Relaxed structures from a DFT study of N on O's site in a stack of amorphous Al2O3 between Ru(0001) electrodes

They can include metastable forms and reference structures, such as a clean host or a free molecule. Learned potentials proposed many of the starting structures, and made any amorphous part.

A periodic cell (Al56NO83Ru75), relaxed in r2SCAN:
215
Lattice="9.7515 0 0 0.3751 9.7442 0 0.039 -0.5959 27.3026" pbc="T T T"
Ru 3.289 0.389 0.032
Ru 8.523 1.684 0.013
Ru 1.382 2.343 0.039
Ru 3.967 2.94 0.022
Ru 9.305 4.241 0.015
Ru 2.098 4.974 0.039
Ru 4.726 5.517 0
Ru 7.449 6.246 0.002
Ru 0.284 6.811 0.025
Ru 5.46 8.201 0.032
Ru 5.898 1.01 0.07
Ru 8.124 3.18 2.049
Ru 6.264 5.138 2.033
Ru 7.013 7.736 2.043
Ru 2.496 9.04 2.047
Ru 7.395 0.581 2.073
Ru 0.25 1.223 2.054
Ru 2.881 1.894 2.117
Ru 5.498 2.558 2.09
Ru 0.979 3.824 2.129
Ru 3.627 4.475 2.088
Ru 8.887 5.784 2.084
Ru 1.755 6.445 2.068
Ru 4.368 7.066 2.063
Ru 9.641 8.376 2.056
Ru 5.128 9.673 2.069
Ru 3.239 0.369 4.213
Ru 5.881 1.026 4.215
Ru 8.506 1.671 4.211
Ru 1.377 2.308 4.246
Ru 4.004 2.97 4.221
Ru 6.63 3.616 4.206
Ru 9.239 4.264 4.223
Ru 2.123 4.91 4.225
Ru 4.755 5.571 4.203
Ru 7.37 6.215 4.217
Ru 9.985 6.87 4.21
Ru 2.88 7.526 4.192
Ru 5.498 8.16 4.199
Ru 8.136 8.817 4.204
Ru 0.997 9.466 4.222
Ru 4.729 -0.067 6.31
Ru 5.511 2.521 6.348
Ru 6.23 5.107 6.315
Ru 1.724 6.433 6.33
Ru 7.356 0.593 6.361
Ru 0.23 1.229 6.388
Ru 2.858 1.874 6.4
Ru 8.125 3.178 6.386
Ru 0.971 3.828 6.397
Ru 3.605 4.487 6.362
Ru 8.881 5.764 6.353
Ru 4.364 7.065 6.36
Ru 6.979 7.713 6.359
Ru 9.62 8.371 6.36
Ru 2.473 9.032 6.367
Ru 3.195 0.342 8.429
Ru 5.798 0.969 8.408
Ru 8.48 1.604 8.442
Ru 3.99 2.994 8.396
Ru 6.58 3.612 8.402
Ru 2.141 4.928 8.435
Ru 4.733 5.587 8.404
Ru 7.351 6.22 8.373
Ru 9.982 6.862 8.419
Ru 2.821 7.461 8.396
Ru 5.458 8.156 8.418
Ru 8.127 8.772 8.381
Ru 1.011 9.435 8.411
Ru 1.398 2.29 8.468
Ru 9.23 4.3 8.484
O 4.585 -0.097 9.878
O 6.184 3.439 10.275
O 8.55 1.236 10.534
Al 2.675 3.978 10.734
Al 7.413 7.056 10.703
O 1.543 2.48 11.008
O 8.845 4.181 10.967
Al 9.514 2.522 11.203
O 6.987 8.674 11.216
Al 7.018 4.347 11.485
Al 4.961 -0.181 11.634
Al 7.591 0.34 11.696
O 6.334 5.988 11.739
O 8.864 6.829 11.803
O 1.77 5.035 11.949
O 3.912 3.628 11.988
Al 9.785 5.339 12.035
O 6.11 1.132 12.123
O 3.746 0.959 12.461
Al 2.161 1.745 12.532
O 4.619 8.262 12.65
Al 5.214 2.527 12.775
O 9.421 2.167 12.916
O 6.843 3.472 12.986
O 8.856 9.316 12.986
O 1.451 0.273 13.172
Al 5.408 6.713 13.154
Al 2.803 4.512 13.395
Al 8.454 7.653 13.368
O 9.135 4.729 13.516
Al 3.453 9.332 13.68
Al 9.566 0.61 13.949
O 2.349 2.842 13.884
Al 8.313 3.147 14.12
N 4.244 5.58 14.105
O 6.826 7.365 14.089
O 4.918 2.788 14.492
O 9.687 7.139 14.47
O 1.731 5.226 14.784
O 3.005 8.049 14.782
O 8.214 1.48 14.883
Al 9.72 5.331 15.112
O 3.526 0.479 15.233
Al 2.954 6.384 15.206
Al 3.348 2.264 15.305
Al 5.102 4.39 15.309
O 0.294 -0.158 15.544
O 8.669 3.916 15.744
O 6.465 5.393 15.793
Al 6.712 7.253 15.954
Al 9.708 7.954 16.062
O 8.013 8.607 16.191
Al 7.723 0.707 16.404
Al 3.625 8.768 16.363
O 1.901 2.238 16.458
O 3.858 3.733 16.467
O 9.248 6.155 16.668
O 5.3 8.133 16.751
Al 0.905 0.869 16.855
O 6.2 1.275 16.884
O 2.887 6.897 16.877
Al 7.823 4.825 17.075
O 2.132 -0.207 17.634
O 9.078 1.261 17.67
Al 2.704 3.135 17.769
O 7.162 6.582 17.775
O 10.09 8.196 17.805
O 6.369 3.939 17.978
Al 5.744 2.28 18.142
Al 8.595 7.471 18.409
Al 3.095 6.263 18.453
Al 5.851 7.766 18.462
O 3.988 2.111 18.622
O 8.842 4.106 18.752
O 2.505 4.667 18.787
O 4.787 6.316 18.776
O 1.305 2.548 18.998
Al 1.563 8.734 18.964
O 7.397 8.655 19.045
Al 9.262 2.345 19.113
Al 5.739 4.972 19.263
O 6.677 1.672 19.609
O 2.581 7.447 19.629
O 5.051 8.843 19.686
O 9.16 6.768 19.961
Al 1.668 3.876 20.128
Al 6.217 0 20.225
Al 3.487 1.548 20.22
O 0.42 9.134 20.239
Al 8.596 5.08 20.258
O 6.868 5.834 20.297
O 5.065 3.883 20.415
O 2.384 0.199 20.512
Al 3.68 8.283 20.79
Al 6.282 2.825 20.938
O 9.517 1.827 21.023
O 2.73 2.913 21.15
O 7.844 3.71 21.128
O 0.566 4.735 21.209
Al 8.971 8.122 21.155
O 4.881 1.047 21.261
Al 0.829 0.394 21.537
O 7.334 -0.368 21.6
Al 6.356 6.268 21.903
O 4.953 7.364 21.883
Al 8.498 2.576 22.332
O 2.643 8.114 22.338
O 7.964 6.882 22.419
O 6.538 2.379 22.633
O 9.929 8.814 22.663
Al 2.685 2.75 22.871
Al 5.071 0.961 23.031
O 1.683 1.305 23.033
Al 0.613 4.813 22.979
O 6 5.09 23.18
Al 7.985 -0.146 23.361
Al 4.145 7.783 23.438
O 4.241 2.452 23.584
O 9.103 3.784 23.561
O 2.157 4.243 23.615
O 8.7 1.41 23.738
Al 1.482 7.793 23.651
O 3.829 -0.186 23.765
O 0.436 6.355 23.791
Al 5.689 3.456 23.864
O 6.316 0.214 23.951
Al 8.507 6.751 24.093
Al 2.305 0.428 24.449
O 2.984 6.783 24.396
O 5.588 7.452 24.533
O 8.293 8.35 24.78
Al 5.951 5.785 24.883
Al 8.557 2.726 24.979
Al 2.895 5.138 25.033
O 1.555 8.959 24.997
O 4.635 4.619 25.133
O 6.809 3.067 25.171
O 7.665 5.731 25.206
Al 6.546 8.801 25.222
O 2.792 1.364 25.847
Ru 1.073 8.851 27.215
Ru 6.676 3.008 27.271
Ru 2.936 6.937 27.293
Ru 8.219 8.269 27.273

A periodic cell (Al56O84Ru75), relaxed in r2SCAN:
215
Lattice="9.7515 0 0 0.3751 9.7442 0 0.039 -0.5959 27.3026" pbc="T T T"
Ru 3.265 0.373 0.041
Ru 8.499 1.655 0.026
Ru 3.946 2.916 0.034
Ru 9.281 4.214 0.021
Ru 2.08 4.951 0.05
Ru 4.708 5.501 0.006
Ru 0.263 6.795 0.038
Ru 2.872 7.518 -0.001
Ru 5.453 8.177 0.037
Ru 8.147 8.841 0.009
Ru 5.888 0.988 0.079
Ru 1.372 2.318 0.055
Ru 6.251 5.116 2.041
Ru 7.377 0.555 2.09
Ru 0.233 1.199 2.069
Ru 2.867 1.867 2.13
Ru 5.483 2.535 2.099
Ru 8.107 3.158 2.064
Ru 0.963 3.8 2.145
Ru 3.613 4.45 2.102
Ru 8.87 5.758 2.095
Ru 1.739 6.421 2.08
Ru 4.354 7.042 2.075
Ru 6.995 7.706 2.057
Ru 9.627 8.349 2.079
Ru 2.482 9.016 2.062
Ru 5.11 9.648 2.083
Ru 3.227 0.338 4.23
Ru 5.864 0.999 4.234
Ru 8.493 1.644 4.228
Ru 3.992 2.939 4.237
Ru 6.614 3.59 4.224
Ru 9.223 4.235 4.241
Ru 2.112 4.884 4.241
Ru 4.747 5.54 4.224
Ru 7.355 6.185 4.241
Ru 9.969 6.839 4.232
Ru 2.866 7.502 4.21
Ru 5.489 8.129 4.223
Ru 8.12 8.784 4.227
Ru 0.987 9.433 4.24
Ru 1.367 2.277 4.26
Ru 4.722 -0.104 6.337
Ru 1.712 6.405 6.345
Ru 7.344 0.558 6.375
Ru 0.22 1.196 6.399
Ru 2.855 1.841 6.423
Ru 5.5 2.488 6.374
Ru 8.108 3.15 6.408
Ru 0.961 3.793 6.407
Ru 3.605 4.449 6.373
Ru 6.23 5.079 6.364
Ru 8.862 5.738 6.383
Ru 4.353 7.027 6.378
Ru 6.975 7.672 6.401
Ru 9.609 8.336 6.386
Ru 2.469 9.003 6.397
Ru 5.798 0.927 8.432
Ru 8.483 1.565 8.448
Ru 3.986 2.952 8.425
Ru 2.123 4.901 8.443
Ru 4.727 5.556 8.426
Ru 2.811 7.429 8.415
Ru 5.449 8.107 8.443
Ru 8.121 8.745 8.418
Ru 1.008 9.41 8.434
Ru 3.223 0.3 8.465
Ru 1.372 2.255 8.479
Ru 6.557 3.566 8.45
Ru 9.24 4.258 8.485
Ru 7.36 6.176 8.475
Ru 9.978 6.817 8.45
O 4.676 -0.208 9.932
O 6.028 3.351 10.371
O 8.597 0.996 10.472
Al 2.537 3.958 10.682
Al 7.61 7.025 10.872
Al 9.394 2.426 11.094
O 1.421 2.474 11.055
O 8.77 4.129 11.111
Al 6.93 4.383 11.418
O 7.184 8.64 11.353
Al 5.491 9.411 11.675
Al 7.773 0.348 11.913
O 3.747 3.398 11.948
O 6.456 6.027 11.922
O 1.785 4.97 12.053
O 9.042 6.733 12.075
O 6.193 1.03 12.198
Al 9.79 5.154 12.17
O 3.778 0.776 12.384
Al 2.319 1.739 12.408
Al 5.216 2.426 12.562
O 8.946 1.971 12.759
O 4.751 8.165 12.788
O 6.683 3.516 12.939
O 1.452 0.373 13.121
O 8.959 9.252 13.272
Al 2.881 4.351 13.377
Al 5.669 6.752 13.461
Al 8.767 7.571 13.64
Al 3.384 9.202 13.609
O 9.315 4.482 13.756
O 2.275 2.74 13.887
Al 9.644 0.745 13.989
O 4.468 5.21 13.977
Al 8.043 3.193 14.111
O 4.828 2.478 14.3
O 7.191 7.26 14.296
O 2.543 7.865 14.442
O 2.147 5.211 14.837
O 9.853 6.982 14.901
O 8.485 1.733 15.098
Al 0.401 5.227 15.128
Al 3.423 6.458 15.086
O 3.475 0.273 15.247
Al 3.322 2.107 15.23
Al 5.336 3.911 15.173
O 5.046 7.142 15.256
O 7.049 4.13 15.484
O 0.49 -0.018 15.556
Al 1.217 8.005 15.828
Al 6.624 7.693 16.021
O 1.966 2.264 16.438
O 4.036 3.559 16.38
Al 7.805 0.819 16.491
O 8.021 8.792 16.486
O 9.466 4.706 16.556
O 2.85 7.182 16.728
Al 3.879 8.912 16.654
O 6.262 1.478 16.785
Al 0.937 0.983 16.932
Al 7.832 4.649 17.144
O 5.461 8.528 17.259
O 7.348 6.514 17.354
O 0.555 7.936 17.583
O 2.143 -0.129 17.714
Al 2.772 3.175 17.706
O 9.116 1.263 17.756
O 6.271 4.006 17.998
Al 8.59 7.732 18.027
Al 5.703 2.324 18.114
Al 3.028 6.365 18.31
O 4.735 6.304 18.474
O 3.971 2.144 18.647
O 2.512 4.734 18.644
O 8.689 4.022 18.847
Al 5.93 7.653 18.77
Al 1.515 8.698 18.937
O 1.317 2.606 18.965
Al 9.278 2.36 19.185
Al 5.573 5.005 19.225
O 7.45 8.626 19.176
O 6.588 1.745 19.605
O 2.587 7.453 19.589
O 9.108 6.822 19.69
O 5.062 8.768 19.885
Al 1.675 3.975 20.054
O 6.659 6.113 20.058
O 10.067 9.228 20.076
Al 3.374 1.571 20.231
Al 8.569 5.201 20.202
Al 6.129 0.084 20.268
O 2.307 0.196 20.528
O 4.986 4.053 20.506
Al 6.196 2.929 20.939
Al 8.779 8.186 20.89
Al 3.607 8.261 20.868
O 9.399 1.909 21
O 2.671 2.978 21.117
O 0.541 4.813 21.117
O 4.801 1.134 21.246
O 7.695 3.961 21.182
Al 0.708 0.426 21.511
O 7.253 -0.297 21.587
Al 6.255 6.188 21.822
O 4.83 7.248 21.919
O 7.904 6.823 22.206
Al 8.389 2.697 22.326
O 2.568 8.069 22.333
O 9.872 8.887 22.521
O 6.497 2.435 22.596
Al 2.634 2.792 22.852
Al 0.592 4.863 22.91
Al 4.987 0.968 23.032
O 1.632 1.347 22.99
O 5.972 5.104 23.19
Al 7.939 -0.086 23.3
O 9.082 3.849 23.525
Al 4.072 7.754 23.478
O 4.19 2.477 23.562
O 2.123 4.296 23.571
Al 1.373 7.847 23.614
O 3.745 -0.188 23.699
O 8.649 1.477 23.684
O 0.356 6.404 23.676
O 6.257 0.273 23.949
Al 5.638 3.479 23.889
Al 8.408 6.738 23.93
Al 2.238 0.455 24.423
O 2.895 6.809 24.448
O 5.537 7.478 24.543
O 8.241 8.346 24.586
Al 5.918 5.81 24.912
O 1.458 9.009 24.943
Al 8.543 2.768 24.971
Al 2.842 5.147 25.048
O 4.592 4.633 25.119
O 6.789 3.086 25.157
O 7.646 5.777 25.159
Al 6.564 8.808 25.199
O 2.767 1.345 25.834
Ru 1.037 8.834 27.227
Ru 6.659 2.989 27.273
Ru 7.472 5.638 27.295

A periodic cell (Al56NO83Ru75), relaxed in HSE06:
215
Lattice="9.7515 0 0 0.3751 9.7442 0 0.039 -0.5959 27.3026" pbc="T T T"
Ru 9.355 4.181 0.045
Ru 4.775 5.445 0.047
Ru 7.532 6.225 0.018
Ru 5.526 8.179 0.01
Ru 8.211 8.833 0.026
Ru 3.327 0.389 0.082
Ru 5.991 0.976 0.112
Ru 8.563 1.651 0.056
Ru 1.47 2.306 0.116
Ru 4.011 2.9 0.084
Ru 2.155 4.923 0.116
Ru 0.347 6.758 0.058
Ru 6.338 5.099 2.04
Ru 4.44 7.029 2.049
Ru 7.076 7.696 2.036
Ru 7.457 0.536 2.089
Ru 0.311 1.181 2.074
Ru 2.955 1.846 2.14
Ru 5.572 2.522 2.106
Ru 8.19 3.141 2.068
Ru 3.696 4.434 2.115
Ru 8.959 5.738 2.085
Ru 1.823 6.413 2.072
Ru 9.705 8.328 2.075
Ru 2.566 8.992 2.05
Ru 5.192 9.627 2.075
Ru 1.042 3.787 2.166
Ru 3.304 0.327 4.207
Ru 5.949 0.98 4.197
Ru 8.584 1.624 4.194
Ru 1.461 2.244 4.24
Ru 4.075 2.923 4.218
Ru 6.706 3.564 4.192
Ru 9.296 4.232 4.212
Ru 2.205 4.871 4.223
Ru 4.825 5.542 4.201
Ru 7.452 6.182 4.21
Ru 0.305 6.815 4.205
Ru 2.978 7.473 4.169
Ru 5.578 8.095 4.189
Ru 8.201 8.762 4.193
Ru 1.082 9.419 4.212
Ru 4.809 -0.122 6.28
Ru 7.425 0.541 6.321
Ru 5.591 2.448 6.319
Ru 8.222 3.119 6.333
Ru 3.697 4.442 6.331
Ru 6.328 5.071 6.289
Ru 8.948 5.722 6.328
Ru 1.806 6.379 6.301
Ru 9.706 8.323 6.329
Ru 2.555 8.977 6.338
Ru 0.305 1.175 6.353
Ru 2.931 1.825 6.397
Ru 1.064 3.773 6.366
Ru 4.438 7.007 6.355
Ru 7.062 7.647 6.35
Ru 6.642 3.585 8.304
Ru 2.881 7.435 8.334
Ru 8.195 8.739 8.331
Ru 1.109 9.386 8.348
Ru 3.316 0.249 8.371
Ru 5.862 0.867 8.351
Ru 8.558 1.537 8.381
Ru 1.407 2.24 8.425
Ru 4.135 2.97 8.355
Ru 9.356 4.253 8.393
Ru 2.171 4.859 8.37
Ru 4.898 5.436 8.387
Ru 7.461 6.194 8.382
Ru 0.328 6.773 8.366
Ru 5.54 8.131 8.354
O 5.045 9.504 9.854
O 5.635 3.946 10.009
O 8.507 0.978 10.389
Al 2.373 3.956 10.662
Al 7.54 7.055 10.846
Al 9.26 2.429 11.028
O 1.29 2.451 10.998
O 8.598 4.127 11.072
Al 6.722 4.428 11.307
O 7.09 8.647 11.359
Al 5.382 9.408 11.622
O 6.349 6.073 11.824
Al 7.671 0.377 11.875
O 3.586 3.341 11.883
O 6.064 1.076 12.022
O 1.604 4.939 12.017
O 8.9 6.733 12.103
Al 9.613 5.137 12.18
O 3.684 0.806 12.374
Al 2.227 1.798 12.398
Al 5.004 2.344 12.583
O 8.764 1.93 12.672
O 6.501 3.466 12.75
O 4.587 8.191 12.719
O 1.343 0.425 13.104
Al 5.464 6.728 13.337
O 8.809 9.254 13.271
Al 2.737 4.433 13.384
Al 3.251 9.215 13.621
Al 8.543 7.577 13.666
O 9.13 4.453 13.751
O 2.207 2.776 13.895
Al 9.528 0.739 13.964
Al 7.854 3.16 13.992
N 4.321 5.344 13.976
O 4.76 2.444 14.308
O 6.924 7.281 14.29
O 2.352 7.902 14.466
O 1.905 5.23 14.815
O 9.626 6.971 14.931
O 8.424 1.782 15.035
Al 5.116 4.009 15.037
Al 3.256 6.463 15.066
O 3.338 0.297 15.225
Al 3.248 2.115 15.235
Al 9.946 5.205 15.159
O 6.838 4.17 15.304
O 4.733 7.526 15.378
O 0.334 -0.024 15.564
Al 1.069 7.968 15.826
Al 6.427 7.839 16.016
O 4.025 3.536 16.393
O 7.913 8.836 16.45
Al 7.882 0.848 16.478
O 1.959 2.247 16.503
Al 3.859 8.758 16.514
O 9.198 4.71 16.596
O 2.636 7.011 16.739
O 6.39 1.565 16.82
Al 7.515 4.814 16.816
Al 1.001 0.891 16.92
O 7.17 6.571 17.212
O 5.387 8.641 17.38
O 0.399 7.906 17.574
O 2.097 -0.302 17.67
O 9.21 1.225 17.784
Al 2.893 3.071 17.756
Al 8.429 7.719 17.917
O 6.513 4.049 18.12
Al 5.833 2.347 18.169
Al 2.979 6.247 18.31
O 4.696 6.242 18.342
O 4.13 2.134 18.69
O 2.496 4.602 18.659
Al 5.778 7.69 18.847
Al 1.445 8.539 18.9
O 1.677 2.176 19.114
O 9.638 3.856 19.249
Al 5.616 5.08 19.238
O 7.415 8.622 19.192
Al 9.586 2.102 19.287
O 8.96 6.708 19.605
O 2.58 7.375 19.619
O 6.64 1.742 19.669
Al 1.56 3.893 20.035
O 5 8.772 20.01
O 6.389 6.379 20.098
O 10.079 9.106 20.135
Al 3.238 1.585 20.193
Al 6.044 0.133 20.331
Al 8.948 5.098 20.29
O 5.065 4.112 20.516
Al 8.58 8.141 20.687
O 2.332 0.126 20.755
Al 6.257 2.978 20.926
Al 3.555 8.218 21.004
O 9.477 1.82 21.089
O 7.799 4.001 21.071
O 2.657 3.03 21.168
O 4.765 1.181 21.275
O 0.734 4.975 21.296
O 7.267 -0.304 21.566
Al 0.727 0.359 21.601
Al 6.229 6.272 21.855
O 4.841 7.337 22.14
O 7.913 6.855 22.214
Al 8.453 2.739 22.328
O 2.548 7.908 22.526
O 6.601 2.547 22.577
O 9.925 8.998 22.685
Al 2.675 2.844 22.886
Al 4.875 0.936 23.038
Al 0.693 4.948 23.047
O 1.665 1.418 23.118
O 6.006 5.162 23.237
Al 7.934 -0.036 23.267
O 9.149 3.891 23.531
O 4.247 2.508 23.584
O 8.634 1.526 23.717
O 2.207 4.336 23.689
Al 4.03 7.749 23.688
Al 1.266 7.966 23.716
O 3.702 -0.193 23.809
O 0.367 6.462 23.841
O 6.224 0.292 23.874
Al 5.717 3.484 23.883
Al 8.401 6.789 23.938
Al 2.23 0.517 24.524
O 8.227 8.404 24.594
O 2.98 6.827 24.836
O 5.528 7.517 24.831
Al 8.586 2.824 24.971
Al 5.973 5.815 24.953
O 1.487 9.049 25.087
O 6.842 3.13 25.189
O 4.677 4.634 25.206
Al 2.922 5.098 25.168
O 7.691 5.831 25.208
Al 6.599 8.931 25.218
O 2.861 1.35 25.921
Ru 6.743 2.982 27.289
Ru 2.989 6.914 27.265
Ru 1.124 8.836 27.278

A periodic cell (Al56NO83Ru75), relaxed in HSE06:
215
Lattice="9.7515 0 0 0.3751 9.7442 0 0.039 -0.5959 27.3026" pbc="T T T"
Ru 4.762 5.471 0.038
Ru 7.527 6.228 0.032
Ru 2.951 7.51 0.015
Ru 5.505 8.197 0.037
Ru 8.23 8.849 0.013
Ru 3.333 0.394 0.076
Ru 5.978 0.984 0.111
Ru 8.563 1.663 0.057
Ru 1.467 2.308 0.103
Ru 4.008 2.903 0.072
Ru 9.349 4.205 0.051
Ru 2.156 4.959 0.092
Ru 0.342 6.766 0.064
Ru 6.33 5.119 2.043
Ru 7.077 7.714 2.048
Ru 7.457 0.553 2.09
Ru 0.311 1.199 2.078
Ru 2.953 1.865 2.139
Ru 5.567 2.539 2.103
Ru 8.191 3.16 2.064
Ru 3.693 4.449 2.108
Ru 8.955 5.755 2.094
Ru 1.823 6.426 2.072
Ru 4.438 7.044 2.061
Ru 9.705 8.348 2.075
Ru 2.561 9.018 2.062
Ru 5.191 9.65 2.077
Ru 1.042 3.804 2.15
Ru 3.305 0.344 4.204
Ru 5.953 1.004 4.202
Ru 8.581 1.645 4.196
Ru 1.459 2.279 4.241
Ru 4.077 2.941 4.216
Ru 6.702 3.594 4.188
Ru 9.307 4.247 4.216
Ru 2.198 4.886 4.213
Ru 4.83 5.557 4.198
Ru 7.445 6.198 4.212
Ru 0.302 6.842 4.203
Ru 2.965 7.503 4.177
Ru 5.577 8.127 4.192
Ru 8.208 8.784 4.195
Ru 1.075 9.441 4.216
Ru 4.808 -0.094 6.279
Ru 7.431 0.566 6.321
Ru 0.308 1.205 6.349
Ru 5.598 2.492 6.315
Ru 8.211 3.148 6.336
Ru 3.688 4.461 6.328
Ru 6.324 5.088 6.29
Ru 8.954 5.747 6.335
Ru 1.804 6.404 6.293
Ru 4.439 7.038 6.342
Ru 9.707 8.341 6.341
Ru 2.555 9.005 6.345
Ru 2.94 1.845 6.387
Ru 1.06 3.8 6.36
Ru 7.06 7.675 6.351
Ru 5.865 0.91 8.346
Ru 4.112 2.975 8.347
Ru 6.653 3.605 8.319
Ru 4.828 5.542 8.342
Ru 2.912 7.436 8.332
Ru 8.207 8.762 8.337
Ru 3.337 0.287 8.372
Ru 8.567 1.558 8.371
Ru 1.444 2.261 8.421
Ru 9.332 4.286 8.407
Ru 2.215 4.896 8.36
Ru 7.472 6.192 8.364
Ru 0.302 6.807 8.368
Ru 5.531 8.158 8.357
Ru 1.085 9.425 8.354
O 4.742 -0.176 9.865
O 6.04 3.532 10.147
O 8.594 1.042 10.374
Al 2.547 3.917 10.629
Al 7.74 7.102 10.812
O 1.47 2.403 10.964
O 8.835 4.107 11.024
Al 9.45 2.4 11.073
Al 6.998 4.358 11.322
O 7.242 8.703 11.284
Al 5.176 -0.244 11.628
O 6.52 6.044 11.644
O 3.777 3.369 11.832
Al 7.828 0.413 11.913
O 1.756 4.949 11.912
O 9.018 6.713 12.123
O 6.231 1.108 12.165
Al 9.786 5.131 12.176
O 3.854 0.863 12.399
Al 2.363 1.792 12.419
O 9.01 1.835 12.683
Al 5.225 2.483 12.676
O 4.814 8.259 12.748
O 6.784 3.511 12.826
Al 5.606 6.661 13.097
O 1.543 0.358 13.155
Al 2.945 4.499 13.266
O 8.929 9.194 13.267
Al 3.544 9.344 13.648
O 9.301 4.438 13.735
Al 8.649 7.541 13.722
O 2.31 2.863 13.821
N 4.438 5.457 13.764
Al 9.661 0.654 13.981
Al 7.983 3.207 14.19
O 6.975 7.174 14.241
O 4.88 2.792 14.358
O 2.099 5.306 14.68
O 9.854 6.984 14.911
O 3.073 8.084 14.939
O 8.46 1.648 15.055
Al 0.418 5.192 15.109
O 3.595 0.588 15.152
Al 3.355 2.371 15.229
Al 3.518 6.304 15.246
Al 5.309 4.369 15.261
O 0.48 -0.126 15.547
O 7.084 4.096 15.5
O 5.186 6.096 16
Al 6.563 7.326 16.044
Al 1.183 7.892 16.033
O 1.949 2.261 16.449
O 3.943 3.668 16.431
O 7.906 8.652 16.433
Al 3.764 9.102 16.371
Al 7.752 0.694 16.459
O 9.509 4.581 16.515
O 2.524 6.776 16.804
Al 0.897 0.974 16.872
O 6.267 1.389 16.881
O 5.257 8.425 16.952
Al 7.883 4.568 17.147
O 7.464 6.376 17.376
O 2.09 -0.225 17.606
O 9.103 1.211 17.744
O 0.418 7.971 17.674
Al 2.762 3.155 17.75
O 6.295 3.995 18.027
Al 8.473 7.691 18.08
Al 5.723 2.324 18.152
Al 3.037 6.285 18.388
Al 5.65 7.93 18.594
O 3.98 2.094 18.658
O 4.752 6.402 18.723
O 2.575 4.663 18.797
O 8.728 3.991 18.87
Al 1.482 8.655 18.924
O 1.314 2.56 19.003
O 7.243 8.613 19.041
Al 9.282 2.312 19.189
Al 5.657 5.03 19.276
O 6.641 1.718 19.642
O 2.58 7.466 19.617
O 9.079 6.843 19.799
O 4.953 8.941 19.835
Al 1.679 3.9 20.123
Al 8.547 5.163 20.227
O 6.803 5.929 20.241
O 10.127 9.201 20.151
Al 6.174 0.063 20.279
Al 3.456 1.543 20.267
O 5.03 3.972 20.474
O 2.348 0.213 20.637
Al 3.602 8.289 20.894
O 9.457 1.87 21.044
Al 6.256 2.904 20.969
Al 8.943 8.123 21.055
O 2.704 2.925 21.172
O 7.788 3.855 21.228
O 0.573 4.792 21.18
O 4.875 1.126 21.306
Al 0.762 0.438 21.546
O 7.34 -0.363 21.558
Al 6.347 6.256 21.904
O 4.96 7.375 21.969
Al 8.455 2.655 22.364
O 7.976 6.865 22.374
O 2.642 8.011 22.406
O 9.943 8.85 22.594
O 6.527 2.43 22.659
Al 2.677 2.778 22.899
Al 0.629 4.848 22.958
Al 5.034 0.986 23.07
O 1.66 1.349 23.082
O 5.999 5.139 23.243
Al 7.986 -0.128 23.314
Al 4.149 7.779 23.535
O 4.232 2.485 23.628
O 9.146 3.805 23.586
O 2.176 4.295 23.616
O 8.671 1.438 23.726
Al 1.463 7.818 23.7
O 3.793 -0.174 23.771
O 0.433 6.381 23.782
O 6.302 0.187 23.897
Al 5.691 3.486 23.914
Al 8.499 6.759 24.064
Al 2.286 0.456 24.488
O 2.982 6.818 24.545
O 5.566 7.488 24.723
O 8.317 8.37 24.721
Al 8.575 2.741 24.998
Al 5.98 5.802 24.955
O 1.526 8.993 25.021
Al 2.898 5.135 25.082
O 6.832 3.097 25.201
O 4.653 4.644 25.194
O 7.697 5.777 25.24
Al 6.62 8.86 25.25
O 2.843 1.329 25.902
Ru 6.742 3 27.298
Ru 1.123 8.847 27.267
